DFT results

## O interstitial near the amorphous La2O3/amorphous SiO2 interface, 2.7 Å into the amorphous La2O3 from interface 1, bonded to 2 La + 1 O at charge 0, bonded to 3 La + 1 Si at charge -2
HSE06 hybrid DFT results
remark: one site in one model; a metastable level; includes a wider rearrangement of the stack; the defect moves or rebonds away from this site; not converged with the cell's size; this method missed its lab check; includes rebonding
vertical trap level ET − EV(a-La2O3) for charge -1 → -2: 2.94 eV
E(q = -2, geometry of q = -1) − E(q = -2, relaxed geometry): 1.73 eV
mass-weighted displacement ΔQ between charge states -1 and -2: 6.9 amu^½ Å